At the r²SCAN+rVV10 level, the reaction SiH4(g) → SiH3* + H* (dissociative adsorption; SiH3 goes to the As atom and H to the In atom) at two bonded surface atoms (bare In and bare As) on clean (110) surface of InAs (1.57 nm² cell) shows a ZPE contribution to the surface reaction barrier E_a, referenced to the adsorbed reactant of -0.04 eV, a zero-point vibrational energy (ZPVE) correction to the TS energy, relative to the separated reactants of 0.00 eV, a change in the pre-reaction adsorption energy on including ZPE of 0.04 eV and a ΔE_ZPE of the product state, referenced to the separated reactants of 0.00 eV. According to r²SCAN+rVV10, the etch step (*Ge)GeCl3 → *GeCl + GeCl2(g) (GeCl2 leaving; once the site has reacted with 2 HCl) on Ge(100)-(2×1):H with one H per dimer atom (1.28 nm² cell) has a zero-point vibrational energy correction to the barrier of -0.04 eV. According to r²SCAN+rVV10, the etch step (*O)3Si(SH) + H2O(g) → (*O)2Si(OH)(SH) + *OH (H2O breaking the Si-O back bond) on single-silanol-terminated (101) surface of α-cristobalite SiO₂ with a hydroxyl density of 4.9 nm⁻² (1.63 nm² cell) has a zero-point contribution to the activation barrier measured from the adsorbed reactant of -0.06 eV and a ZPE(adsorbed reactant state) − ZPE(separated reactants) of 0.11 eV. At the r²SCAN+rVV10 level, the reaction Ga(CH3)3(g) → Ga(CH3)2* + CH3* (dissociative adsorption; Ga(CH3)2 goes to the P atom and CH3 to the In atom) at two top atoms that face each other across a trough (bare In and bare P) on pristine InP(110) (1.47 nm² cell) shows a zero-point vibrational energy (ZPVE) correction to the barrier from the adsorbed state of -0.02 eV, a ZPE contribution to the barrier height measured from the separated reactants of 0.00 eV, a vibrational zero-point contribution to the adsorption energy ΔE_ads in the pre-reaction complex of 0.02 eV and a zero-point correction to the energy of reaction, from isolated reactants to the product of 0.02 eV. At the r²SCAN+rVV10 level, the reaction Sb(CH3)3(g) → Sb(CH3)2* + CH3* (dissociative adsorption; Sb(CH3)2 goes to the Sb atom and CH3 to the Ga atom) at two bonded surface atoms (bare Ga and bare Sb) on clean GaSb(110) (1.58 nm² cell) shows a ZPE contribution to the surface reaction barrier E_a, referenced to the adsorbed reactant of -0.07 eV, a zero-point vibrational energy (ZPVE) correction to the TS energy, relative to the separated reactants of -0.01 eV, a change in the pre-reaction adsorption energy on including ZPE of 0.06 eV and a ΔE_ZPE of the product state, referenced to the separated reactants of 0.02 eV. According to r²SCAN+rVV10, the etch step F2(g) → F (on a further Si) + F (on the site's own Si), with the surface's Ge-Si and Si-Ge parted (the first reaction of F2 near the Si-Si back bond of (*Ge)(*Si)SiF2; once the site has reacted with 1 F2) on F-covered Si₀.₅Ge₀.₅(100) surface (2×1, 1 F on each dimer atom) (at a site with one Si that starts bonded to F at 1.59, F at 1.59, Si at 2.34 and Ge at 2.38 Å, 1.22 nm² cell) (remark: one random arrangement of the alloy; the saddle may be that of another motion) has a zero-point contribution to the activation barrier measured from the adsorbed reactant of -0.01 eV and a zero-point vibrational energy (ZPVE) contribution to the transition state energy relative to isolated reactants of 0.01 eV. According to r²SCAN+rVV10, the reaction As(CH3)3(g) → As(CH3)2* + CH3* (dissociative adsorption; As(CH3)2 goes to the As atom and CH3 to the Al atom) at two bonded surface atoms (bare Al and bare As) on clean AlAs(110) (1.36 nm² cell) has a zero-point vibrational energy (ZPVE) correction to the barrier from the adsorbed state of -0.11 eV, a ZPE contribution to the barrier height measured from the separated reactants of -0.04 eV, a vibrational zero-point contribution to the adsorption energy ΔE_ads in the pre-reaction complex of 0.06 eV and a zero-point correction to the energy of reaction, from isolated reactants to the product of -0.02 eV. At the r²SCAN+rVV10 level, the etch step Cl2(g) → Cl (held as an anion, near the surface but with no covalent bond to it) + Cl (on 1 Se) (Cl2 breaking its Cl-Cl bond) on monolayer WSe2 (1.51 nm² cell) shows a zero-point contribution to the activation barrier measured from the adsorbed reactant of -0.01 eV, a zero-point vibrational energy (ZPVE) contribution to the transition state energy relative to isolated reactants of 0.00 eV, a ZPE(adsorbed reactant state) − ZPE(separated reactants) of 0.01 eV and a vibrational zero-point correction to the product energy with respect to the infinitely separated reactants of 0.00 eV. According to r²SCAN+rVV10, the reaction O-AlMe2* + H2O → O-AlMe(OH)* + CH4 (co-reactant's ligand exchange; following O-H* + AlMe3 → O-AlMe2* + CH4; the grafted Al is bonded to one O and one OH of the surface) on amorphous Ta2O5 with 4.7 OH per nm² (1.27 nm² cell) (remark: one patch of a glass that a learned potential made) has a zero-point vibrational energy (ZPVE) correction to the barrier from the adsorbed state of -0.10 eV, a ZPE contribution to the barrier height measured from the separated reactants of 0.03 eV, a vibrational zero-point contribution to the adsorption energy ΔE_ads in the pre-reaction complex of 0.13 eV and a vibrational zero-point energy of the separated products relative to the separated reactants of 0.07 eV. According to r²SCAN+rVV10, the reaction Ga(C2H5)2* → GaC2H5* + H* + C2H4(g) (β-hydride elimination; the group's β H atom goes to a surface Ga atom that is three or more bonds from its site) at two bonded surface atoms (Ga-H and As-Ga(C2H5)2) on otherwise bare GaAs(110) (1.35 nm² cell) has a ZPE contribution to the activation energy of -0.17 eV and a zero-point vibrational energy (ZPVE) correction to the reaction energy for forming the separated products of -0.21 eV. At the r²SCAN+rVV10 level, the ligand transfer F* + SiHCl(CH3)2 → H* + SiFCl(CH3)2, which hands H to a top Zr atom (originally bonded to 5 F and 3 O) on fluorinated m-ZrO₂(-111), F areal density 18.0 × 10¹⁴ cm⁻² (1.33 nm² cell) (remark: the starting site has a lower form; the surface is metastable, as it has a lower form) shows a zero-point energy contribution to the activation energy from the adsorbed state of 0.01 eV, a ZPE correction to E_TS (referenced to separated reactants) of 0.05 eV and a ZPE contribution to the adsorption energy of the unreacted adsorbed state of 0.04 eV. According to r²SCAN+rVV10, the etch step *RuI + *I → RuI2(g) (the Ru is an adatom, and takes I from the terrace) on Ru(0001) with 4.0 I/nm² on the terrace (1.01 nm² cell) has a zero-point-energy contribution to the activation barrier of -0.01 eV. According to r²SCAN+rVV10, the ligand transfer F* + AlCl(CH3)2 → CH3* + AlFCl(CH3), which hands CH3 to a top Ba atom (originally bonded to 7 F) on (111) BaF₂ (1.48 nm² cell) has a zero-point energy contribution to the activation energy from the adsorbed state of -0.06 eV, a ZPE correction to E_TS (referenced to separated reactants) of 0.01 eV, a ZPE contribution to the adsorption energy of the unreacted adsorbed state of 0.07 eV and a difference in zero-point vibrational energy between the separated products and the separated reactants of -0.04 eV. According to r²SCAN+rVV10, the reaction O-InCl2* + H2O → O-InCl(OH)* + HCl (co-reactant's ligand exchange; following O-H* + InCl3 → O-InCl2* + HCl; the grafted In is bonded to one O and one OH of the surface) on hydroxylated rutile SnO₂(110) with 4.7 terminal OH and 4.7 bridging OH per nm² (1.29 nm² cell) (remark: sensitive to the slab's thickness) has a ZPE contribution to the surface reaction barrier E_a, referenced to the adsorbed reactant of -0.12 eV, a zero-point vibrational energy (ZPVE) correction to the TS energy, relative to the separated reactants of -0.05 eV and a change in the pre-reaction adsorption energy on including ZPE of 0.07 eV. At the r²SCAN+rVV10 level, the reaction H2O(g) → OH* + H* (dissociative adsorption; OH goes to the In atom and H to the Sb atom) at two bonded surface atoms (bare In and bare Sb) on clean (110) surface of InSb (1.80 nm² cell) shows a ZPE contribution to the surface reaction barrier E_a, referenced to the adsorbed reactant of -0.19 eV, a zero-point vibrational energy (ZPVE) correction to the TS energy, relative to the separated reactants of -0.11 eV, a change in the pre-reaction adsorption energy on including ZPE of 0.08 eV and a ΔE_ZPE of the product state, referenced to the separated reactants of -0.07 eV. At the r²SCAN+rVV10 level, the reaction O-H* + MoCl5 → O-MoCl4* + HCl (first ligand exchange) on hydroxylated (-111) surface of monoclinic HfO₂, bearing 2.3 terminal and 2.3 bridging OH groups per square nanometre (1.31 nm² cell) (remark: other bonds change too) shows a ZPE contribution to the surface reaction barrier E_a, referenced to the adsorbed reactant of -0.20 eV and a change in the pre-reaction adsorption energy on including ZPE of 0.08 eV. At the r²SCAN+rVV10 level, the reaction C2H5* → H* + C2H4(g) (β-hydride elimination; the group's β H atom goes to the In atom that bore the alkyl) at two neighbouring top atoms (In-C2H5 and In-H) on H/InN(0001), with the reaction site excluded from the H coverage (H on three top atoms in four, 1.30 nm² cell) shows a ZPE contribution to the activation energy of -0.03 eV and a zero-point vibrational energy (ZPVE) correction to the reaction energy for forming the separated products of -0.20 eV. According to r²SCAN+rVV10, the reaction O-SnMe(NMe2)2* + H2O → O-SnMe(NMe2)(OH)* + HNMe2 (co-reactant's ligand exchange; following O-H* + SnMe(NMe2)3 → O-SnMe(NMe2)2* + HNMe2; the grafted Sn is bonded to one O and one OH of the surface) on hydroxylated wurtzite ZnO(0001) (5.6 bridging OH nm⁻²) (1.08 nm² cell) (remark: the polar slab has an unscreened field; the reference surface relaxed to a lower form; the surface rearranged as it relaxed) has a zero-point-energy correction to E_a (intermediate as reference) of -0.07 eV, a zero-point vibrational energy (ZPVE) correction to the TS energy, relative to the separated reactants of 0.12 eV, a change in the pre-reaction adsorption energy on including ZPE of 0.13 eV and a zero-point vibrational contribution to the energy of reaction, from isolated reactants to isolated products of 0.16 eV. At the r²SCAN+rVV10 level, the etch step (*N)3Si(NH2) + HF(g) + NH3(g) → (*N)3SiF + NH3(g) + NH3(g) (HF replacing NH2, with NH3 as the proton's relay) on β-Si3N4(10-10) with 4.5 NH2 and 4.5 NH per nm² (1.32 nm² cell) shows a zero-point contribution to the activation barrier measured from the adsorbed reactant of -0.03 eV. At the r²SCAN+rVV10 level, the reaction SiHCl3(g) → SiCl3* + H* (dissociative adsorption) at the two atoms of one dimer (bare Si and bare Si) on otherwise H-saturated 3C-SiC(001)-2×1 slab (1.52 nm² cell) shows a ZPE contribution to the surface reaction barrier E_a, referenced to the adsorbed reactant of -0.04 eV, a zero-point vibrational energy (ZPVE) correction to the TS energy, relative to the separated reactants of -0.02 eV, a change in the pre-reaction adsorption energy on including ZPE of 0.02 eV and a ΔE_ZPE of the product state, referenced to the separated reactants of 0.05 eV. At the r²SCAN+rVV10 level, the ligand transfer F* + HI → I* + HF, which hands I to a top Al atom (originally bonded to 2 O and 2 F) on amorphous Al₂O₃ with 7.2×10¹⁴ F atoms/cm² (1.11 nm² cell) (remark: one patch of a glass that a learned potential made; the surface is metastable, as it has a lower form) shows a zero-point energy contribution to the activation energy from the adsorbed state of -0.05 eV, a ZPE correction to E_TS (referenced to separated reactants) of -0.01 eV, a ZPE contribution to the adsorption energy of the unreacted adsorbed state of 0.04 eV and a difference in zero-point vibrational energy between the separated products and the separated reactants of 0.06 eV. According to r²SCAN+rVV10, the reaction Me* + H* → CH4 (ligand's removal by adsorbed hydrogen; following CH4 → Me* + H*) on clean (0001) surface of Co (0.84 nm² cell) has a ZPE contribution to the activation energy of -0.03 eV and a zero-point vibrational energy (ZPVE) correction to the reaction energy for forming the separated products of 0.09 eV. According to r²SCAN+rVV10, the etch step Br2(g) → Br (on 1 S) + Br (on 2 Zn) (Br2 breaking its Br-Br bond) on bare zinc-blende ZnS(110) (1.22 nm² cell) has a zero-point energy contribution to the activation energy from the adsorbed state of -0.01 eV, a ZPE correction to E_TS (referenced to separated reactants) of 0.01 eV, a ZPE contribution to the adsorption energy of the unreacted adsorbed state of 0.02 eV and a zero-point contribution to the reaction energy, referenced to the separated reactants and taken to the product of 0.01 eV. At the r²SCAN+rVV10 level, the reaction OH* + NH3 → NH2* + H2O (surface group's replacement) on amorphous InGaZnO₄ with a surface OH density of 6.9 nm⁻² (1.16 nm² cell) (remark: one patch of a glass that a learned potential made) shows a zero-point vibrational energy (ZPVE) correction to the barrier from the adsorbed state of 0.00 eV, a ZPE contribution to the barrier height measured from the separated reactants of 0.12 eV, a vibrational zero-point contribution to the adsorption energy ΔE_ads in the pre-reaction complex of 0.12 eV and a vibrational zero-point energy of the separated products relative to the separated reactants of -0.04 eV.